| formula | space group | case | theory | substitution energy [eV] |
|---|---|---|---|---|
| Al3In2P4As | No. 8 | cadmium at the indium position (Cd(In)), 1 in 6 | MACE-MPA-0 (machine-learned potential) | 0.43 |